A (100) film of MoRu2Ni (about 8 Å thick ({11-20} on the underlying hexagonal axes), with Co for the outermost Ni) was studied in GGA-PBEsol, where its magnetic moment per atom equals 0.2 μB/atom. Within BEEF-vdW, V2MnSn3Si3 (C2) is found to have a magnetic moment per atom of 0.1 μB/atom.